{"formula": "hexagonal WMnN₂", "sg": "P6₃/mmc", "case": "Mo(W), 1/8 substitution", "xc": "r²SCAN-L", "density of states N(E) averaged over approximately EF ± 0.4 eV [states/eV per atom]": 0.416, "spin polarization near the Fermi level [%]": -13.68, "total magnetic moment per cell [μ_B]": 19.9, "largest local spin magnetic moment μ_spin [μ_B]": 2.436}
{"formula": "monoclinic In₂AlPt₂", "sg": "Cm", "xc": "mTASK", "density of states N(E) averaged over approximately EF ± 0.4 eV [states/eV per atom]": 0.185}
{"formula": "tetragonal In₄La₃Ge", "sg": "I4/mcm", "case": "neutral In(La) (10-fold site), supercell of 32 atoms", "xc": "optPBE-vdW", "density of states N(E) averaged over approximately EF ± 0.4 eV [states/eV per atom]": 0.652}
{"formula": "tetragonal FeTa₂B₂", "sg": "P4/mbm", "case": "P(B), 1/12 substitution", "xc": "GGA-PBEsol", "density of states N(E) averaged over approximately EF ± 0.4 eV [states/eV per atom]": 0.444, "spin polarization near the Fermi level [%]": 23.86, "largest local spin magnetic moment μ_spin [μ_B]": 1.623}
{"formula": "orthorhombic Co₈NbTa₂Ti", "sg": "Pmm2", "case": "neutral V(Ta) (next to 12 Co, 2 Nb and 2 Ta), supercell of 24 atoms", "xc": "r²SCAN+rVV10", "density of states N(E) averaged over approximately EF ± 0.4 eV [states/eV per atom]": 1.136, "spin polarization near the Fermi level [%]": -15.24, "total magnetic moment per cell [μ_B]": 20.2, "largest local spin magnetic moment μ_spin [μ_B]": 1.585}
{"formula": "tetragonal Al₂GaLa₅", "sg": "I4/mcm", "case": "neutral V(La) (6-fold site), supercell of 32 atoms", "xc": "r²SCAN", "density of states N(E) averaged over approximately EF ± 0.4 eV [states/eV per atom]": 0.931}
{"formula": "hexagonal MnTaGe", "sg": "P-62m", "case": "W(Ta), 1/9 substitution", "xc": "r²SCAN", "density of states N(E) averaged over approximately EF ± 0.4 eV [states/eV per atom]": 0.721, "spin polarization near the Fermi level [%]": -19.24, "total magnetic moment per cell [μ_B]": 25.29, "largest local spin magnetic moment μ_spin [μ_B]": 3.107}
{"formula": "tetragonal Al₄Ca", "sg": "I4/mmm", "case": "Cd(Ca), 1/9 substitution", "xc": "BEEF-vdW", "density of states N(E) averaged over approximately EF ± 0.4 eV [states/eV per atom]": 0.349}